Computed values

r2SCAN gives lanthanum nickel germanide (LaNiGe2) (Cmcm, no. 63) a ρ of 7.36 g cm⁻³, a formation energy with respect to competing phases of -47 meV per atom, an energy of cohesion of 4.90 eV/atom and a D(EF) of 0.45 per eV per atom.

PBEsol predicts that titanium niobium ruthenium arsenide (TiNbRu2As2) (P-4m2, no. 115) has an average volume per atom of 17 Å³ per atom.

r2SCAN gives scandium iron antimonide (ScFeSb) (Pnma, no. 62) a highest magnetic moment on any atom of 2.57 Bohr magnetons, a Js of 0.40 T, an abs(P(EF)) of 79 % and a magnetic energy difference ΔE = E_other − EFM (lowest-energy other order) of 20.2 meV per magnetic atom.

r²SCAN+U predicts that ZnMo2O2(P2O7)2 (P-421c, no. 114) has a highest magnetic moment on any atom of 0.41 Bohr magnetons, a Js of 0.00 T and a magnetic energy difference ΔE = E_other − EFM (lowest-energy other order) of -3 meV per magnetic atom.

r2SCAN gives Sr2CuRuO6 (Cm) a highest magnetic moment on any atom of 1.33 Bohr magnetons and a Js of 0.00 T.

PET-OMat gives Cu2NiO3 (C2/m) (temperature: 1200) a thermal expansion anisotropy (α_max − α_min along the cell axes) from 300 K to 1200 K in MD with a universal potential of 14.0 10⁻⁶/K.

HSE06 gives Rb2CuSbSe4 (P21/m) a calculated band gap of 1.5 eV.

r²SCAN+rVV10 predicts that BeGeF4 (P21/m, no. 11) (remark: without LO-TO splitting) has a highest-frequency Γ mode without LO–TO splitting of 854 1/cm.

r2SCAN gives Sc3Ni2ZnAl3 intermetallic (P-6, no. 174) an average volume per atom of 16 Å³ per atom.

HSE06 gives rubidium tantalum sulfide (RbTaS3) (P63mc, no. 186) a calculated Eg^dir of 0.97 eV.

r²SCAN+rVV10 predicts that barium cuprate (Cmcm, no. 63) has a magnetic moment of 0.0 μ_B/atom.

r²SCAN+U predicts that Cs2PbMnF6 (P63/mmc) has a highest magnetic moment on any atom of 4.21 Bohr magnetons, a Js of 0.00 T and a magnetic energy difference ΔE = E_other − EFM (lowest-energy other order) of -6 meV per magnetic atom.